hexagonal Br1 C4 Sc4 Ta1 in #194 / r²SCAN / mass density 5.83 g cm⁻³ / energy relative to competing phases 42 meV per atom / E_coh 6.51 eV atom⁻¹ / N(EF) 0.15 per eV per atom